LDA gives hexagonal AlNb3N2 [P6_3/mmc] (-3% equibiaxial strain in (0001), other strain components zero) a density of states within about 0.4 eV of the Fermi energy of 0.628 states/eV per atom.

r2SCAN+SOC predicts that monoclinic Zr2HfBa3P6 [C2/m] has a density of states within about 0.4 eV of the Fermi energy of 0.158 states/eV per atom.

optB88-vdW gives Ti3VN2 [Imma] a density of states within about 0.4 eV of the Fermi energy of 0.601 states/eV per atom.

r2SCAN gives monoclinic ReTa4Te10 [Cm] (+2% (001) biaxial strain) a density of states within about 0.4 eV of the Fermi energy of 0.480 states/eV per atom.